DFT results

r2SCAN+rVV10 gives the band of the symmetric C-H stretch of CH3 bonded to Si (3 modes per cell) at the reacting site after the step Hf-O-H* + SiMe3(NMe2) → Hf-O-SiMe3* + HNMe2 (earlier: HfCl4 binds at O-H and loses Cl as HCl, then H2O replaces the grafted group's Cl with OH, releasing HCl (three times)) on hydroxylated α-cristobalite SiO₂(101) (single silanols, 4.9 OH/nm²) (A_cell = 1.6 nm²) (remark: such values missed their lab check in r2SCAN+rVV10; the product may have lower forms) a harmonic wavenumber (intensity-weighted mean) of 3012 cm-1, an anharmonic wavenumber (Morse estimate) of 2885 cm-1 and a harmonic wavenumber with D in place of H of 2164 cm-1.